Calculations on Sr₂SbH (P4/mmm) (donors: 5, acceptors: 5, bias: 0.3, permittivity: 16.5) with HSE06 with spin-orbit coupling, on the junction's k-mesh yield a computed junction material's electronic gap including spin–orbit effects of 0.28 eV.
With HSE06 with spin-orbit coupling, on the junction's k-mesh, we obtain for LiInGe2O6 (C2/c) a computed junction material's electronic gap including spin–orbit effects of 4.43 eV.
Calculations on SiO₂ (I4̄2d) with HSE06 with spin-orbit coupling, on the junction's k-mesh yield a computed junction material's electronic gap including spin–orbit effects of 7.71 eV.
Calculations on RbCuO (I4/mmm) with HSE06 with spin-orbit coupling, on the junction's k-mesh yield a computed junction material's electronic gap including spin–orbit effects of 2.76 eV.
With HSE06 with spin-orbit coupling, on the junction's k-mesh, we obtain for defect chalcopyrite ZnGa₂S₄ a computed junction material's electronic gap including spin–orbit effects of 3.57 eV.